am-InGaZnO4, Zn atom (bonded to 4 O; 3.53 Å from the defect) at an O vacancy holding one H (charge +1; as H on metal; the missing O was bonded to 1 In, 2 Ga and 1 Zn; nearest metals Zn at 2.0 Å, Ga at 2.2 Å, In at 2.3 Å, Zn at 3.3 Å and Ga at 3.4 Å) by LAK on r²SCAN geometries (remark: such values missed their lab check; a learned potential made the glass; includes a lasting rearrangement of the glass) => nuclear quadrupole coupling constant C_Q of ⁶⁷Zn 25.0 MHz